Calculated properties

Q: What does DFT (r2SCAN) give for the terbium vanadium boride TbVB$_4$ [Cmmm, No. 65]?
A: The ρ(300 K) is 30 uOhm cm.

Q: What does DD-r²SCANH with spin-orbit coupling give for K2SrV4O12 [P4/nbm]?
A: The calculated bandgap energy is 6.3 eV.

Task: estimate the r²SCAN's bands fitted to HSE06's (with spin-orbit coupling) result for the magnesium cadmium antimonide MgCdSb$_4$ [F222, No. 22] (temperature: 600, bands: hse06, carriers: electrons, doping: 19).
Answer: band-gap energy of the bands employed, from HSE06 with spin-orbit coupling (SOC) 0.93 eV

Q: What does DFT (r2SCAN) give for Li2CaBi2 [P-3m1]?
A: The formation energy is -0.5 eV per atom.

Task: estimate the DFT (r2SCAN) result for a (100) slab of lead metatantalate [C2/c, No. 15].
Answer: surface energy per unit area 0.6 J m-2

Task: estimate the r²SCAN+U result for the cadmium manganese indium oxide CdMn$_3$In$_8$O$_{16}$ [P$\bar{4}$m2, No. 115].
Answer: bulk elastic modulus 149 GPa

Task: estimate the DFT (r2SCAN) result for the sodium niobium oxide NaNbO$_2$ [P6$_3$/mmc, No. 194].
Answer: calculated E$_P$ at the smallest direct gap 2.84 eV

Task: estimate the strained cells' stresses (r²SCAN+rVV10) result for the tin arsenide Sn$_3$As$_4$ [P$\bar{4}$3m, No. 215] (temperature: 900, bands: hse06, carriers: holes, doping: 19).
Answer: AMSET input longitudinal modulus 80 GPa

Task: estimate the hybrid DFT (HSE06) result for the strontium selenide SrSe$_3$ [P$\bar{4}$, No. 81].
Answer: calculated E$_g$ (direct) 1.99 eV

Q: What does PBE0 give for SrBrF5 [P-1]?
A: The volume is 19 Å³/atom.

Task: estimate the an independent-particle absorption spectrum (r²SCAN+rVV10, shifted to HSE06's gap) result for the magnesium aluminum tin sulfide MgAl$_2$SnS$_5$ [P$\bar{3}$m1, No. 164].
Answer: calculated absorption onset offset E$_{onset}$ − E$_g$ 0.84 eV, Δn(589 nm) 0.292 and refractive index at 589 nm 3.15

Q: What does DFT (r2SCAN) give for a (101) slab of molybdenum disilicide [Pnma, No. 62]?
A: The surface energy per unit area is 2.4 J m-2.